Simulation summary

tetragonal Ti2CoAu2 (I4/mmm, tetragonal) by r2SCAN meta-GGA => atomic volume 16 Å3/atom
cubic Cs3BiSe3 (P213, cubic) by HSEsol => calculated energy gap 2.8 eV
triclinic Rb3CoO3Br (P-1, triclinic) by r²SCAN+U => ΔHf -1.5 eV per atom
orthorhombic TaVW2B6 (Amm2, orthorhombic) by r2SCAN meta-GGA => atomic volume 9 Å3/atom
InAlF4 (P3221) by DFT (PBE) => ΔHf -2.9 eV per atom
Cs3Ag3C16Cl6 (Pm) by r²SCAN+rVV10 => crystal density 3.72 g/cm3, E_hull (compound itself excluded from the hull) 50 meV per atom, cohesive energy (E_coh) 5.71 eV per atom
orthorhombic KTcO(PO4) (Pna21, orthorhombic) by r2SCAN meta-GGA => ΔHf -2.2 eV per atom
monoclinic Pd5Bi2 (C2/m, monoclinic) by r2SCAN meta-GGA => crystal density 12.47 g/cm3, E_hull (compound itself excluded from the hull) -8 meV per atom, cohesive energy (E_coh) 3.84 eV per atom, DOS(EF) 0.40 per eV per atom
orthorhombic LiSbS2 (Pna21, orthorhombic) by HSE06 hybrid DFT => calculated smallest direct band-gap energy Eg,dir 1.00 eV
rhombohedral Ti2Fe3Ge2 (R3m, rhombohedral) by DFT (PBE) => atomic volume 14 Å3/atom
monoclinic RbAuSe3 (C2/c, monoclinic) by HSE06 hybrid DFT => calculated energy gap 0.8 eV
Cu3Mn2O4F2 (C2/m) by r²SCAN+rVV10 => DOS(EF) 0.187 per eV per atom
tetragonal LiOs2P2 (I4/mmm, tetragonal) by r2SCAN meta-GGA => B0 168 GPa, rigidity modulus 72 GPa, Young's modulus 189 GPa
tetragonal LaAlN2 (P4/nmm, tetragonal) by r²SCAN+rVV10 => calculated energy gap 0.2 eV
hexagonal LiOs2B (P63/mmc, hexagonal) by r2SCAN meta-GGA => total magnetic moment per atom 0.2 μB/atom
trigonal RbInMo2O8 (P-3m1, trigonal) by HSE06 hybrid DFT => ΔHf -2.0 eV per atom